DFT results

DFT-HSE06 predicts that a near-interface Si vacancy in HfO₂/Si(001) (8.5 Å into the Si from interface 2, the lower (001) face of Si against HfO2, at a site bonded to 4 Si) (remark: one site in one model) has a total spin magnetic moment (q = +2) of 0.00 Bohr magnetons and a minimum Si–Si distance across the vacancy (q = +2) of 3.71 angstrom.

DFT-HSE06 gives an O vacancy near the interface of SiO2 on Si3N4 (model 2) (0.6 Å into the amorphous SiO2 from interface 1, at a site bonded to 2 Si) (remark: one site in one model) a total spin magnetic moment (q = +2) of 0.00 Bohr magnetons and a minimum Si–Si distance across the vacancy (q = +2) of 4.07 angstrom.

DFT-HSE06 predicts that an N vacancy near the interface of pseudomorphic Al₀.₅Ga₀.₅N on GaN(0001) (6.1 Å into the GaN from interface 2, the N face, (000-1), of GaN against Al0.5Ga0.5N, at a site bonded to 4 Ga) (remark: one site in one model) has a total spin magnetic moment (q = 0) of 1 Bohr magnetons, a minimum Ga–Ga distance across the vacancy (q = 0) of 2.93 angstrom and a peak single-atom spin from Hirshfeld population analysis, on Ga, in the 0 charge state of 0.15 Bohr magnetons.

DFT-HSE06 predicts that oxygen interstitial near the heterointerface of an amorphous HfO₂ film on amorphous SiO₂ (5.0 Å into the amorphous SiO2 from interface 1, bonded to 1 O + 1 Si at charge 0, bonded to 2 Si at charge -2) (remark: one site in one model) has a total spin magnetic moment (q = -2) of 0.00 Bohr magnetons, a d_min of the O atom (bond to Si, q = -2) of 1.624 angstrom and an intrinsic atomic orbital charge, O atom, q = -2 of -0.95 e.

DFT-HSE06 gives a Si vacancy near the SiO₂ interface with fully relaxed (001)-oriented Si₀.₅Ge₀.₅ (8.9 Å into the Si0.5Ge0.5 from interface 2, at a site bonded to 2 Ge + 2 Si) (remark: one site in one model) a total spin magnetic moment (q = 0) of 2 Bohr magnetons, a minimum Ge–Ge distance across the vacancy (q = 0) of 3.07 angstrom and a peak single-atom spin from Hirshfeld population analysis, on Si, in the 0 charge state of 0.47 Bohr magnetons.

RPBE-D3(0) on r2SCAN+rVV10 geometries predicts that one H atom on free-standing monolayer h-BN with a Stone-Wales defect (the relaxed defect's two sides differ, and one is called the upper, at the transition state for passing through) (remark: the atom heals the defect) has a net magnetic moment of 1 Bohr magnetons.

DFT-HSE06 predicts that Si-site P complexed with H in the vicinity of the Si(001)–SiO₂ interface (7.8 Å into the Si from interface 1) (remark: one site in one model; the passivant doesn't stay bonded at the defect) has a total spin magnetic moment (q = +2) of 0.00 Bohr magnetons.

DFT-HSE06 gives a gallium vacancy near the interface of SiO₂ with the (11̄00) surface of GaN (1.5 Å into the GaN from interface 2, at a site bonded to 4 N) (remark: one site in one model; the defect moves or rebonds away from this site) a total spin magnetic moment (q = +2) of 1 Bohr magnetons, a minimum N–N distance across the vacancy (q = +2) of 1.11 angstrom and a peak single-atom spin from Hirshfeld population analysis, on Ga, in the +2 charge state of 0.21 Bohr magnetons.